We ran r²SCAN on Au substituting for Sn in chalcopyrite ZnSnAs2 in I-42d (25% Au) and found that its calculated gap between the highest occupied and lowest unoccupied levels is 0.000 eV. We ran HSE06 on Sn substituting for Cu in stannite Cu2HgSiTe4 in I-42m (1 in 8) and found that its calculated gap between the highest occupied and lowest unoccupied levels is 0.000 eV. We ran HISS on stannite Cu₂ZnGeSe₄ in I4̄2m, no. 121 and found that its calculated gap between the highest occupied and lowest unoccupied levels is 1.237 eV. We ran PBEsol on a chlorine dopant on a carbon site (ClC) (site 3 of 4) in 8H-SiC in P6₃mc, no. 186 (3.12% Cl) and found that its calculated gap between the highest occupied and lowest unoccupied levels is 0.000 eV. When a tin dopant on a vanadium site (Sn_V) in AlVO₄ in C2/m, no. 12 (1 in 6) is calculated with HSE06, the calculated gap between the highest occupied and lowest unoccupied levels is 2.166 eV, the net spin magnetic moment per cell is 1 μB and the max. atomic spin moment ms is 0.696 μB. When a tellurium dopant on a bismuth site (TeBi) in RbGaBiH in P3m1, no. 156 (25% Te) is calculated with HSE06, the calculated gap between the highest occupied and lowest unoccupied levels is 0.000 eV. When an iodine dopant on a selenium site (ISe) (site 2 of 4) in KAsSe₂ in Cc, no. 9 (1 in 16) is calculated with HSE06, the calculated gap between the highest occupied and lowest unoccupied levels is 0.985 eV, the net spin magnetic moment per cell is 1 μB and the max. atomic spin moment ms is 0.253 μB. We ran HISS on As substituting for O (site 6 of 8) in LaTiNO2 in P1 (12.5% As) and found that its calculated gap between the highest occupied and lowest unoccupied levels is 1.021 eV, its net spin magnetic moment per cell is 1 μB and its max. atomic spin moment ms is 0.433 μB. We ran SCAN+rVV10 on BaFeTeO6 in P312 and found that its calculated gap between the highest occupied and lowest unoccupied levels is 0.895 eV. We ran r²SCAN on neutral copper in an interstitial position (Cuᵢ) in US₂O₉ in P1̄, no. 2 (24-atom cell) and found that its calculated gap between the highest occupied and lowest unoccupied levels is 0.000 eV. When a fluorine dopant on an oxygen site (FO) (site 3 of 3) in NaFeSe₂O₈ in C2/m, no. 12 (1 in 24) is calculated with DSH, the calculated gap between the highest occupied and lowest unoccupied levels is 2.769 eV, the net spin magnetic moment per cell is 14 μB and the max. atomic spin moment ms is 4.415 μB. We ran vdW-DF-cx on a zirconium dopant on a bismuth site (ZrBi) (site 1 of 2) in rhombohedral BaBiO₃ (1 in 8) and found that its calculated gap between the highest occupied and lowest unoccupied levels is 0.000 eV.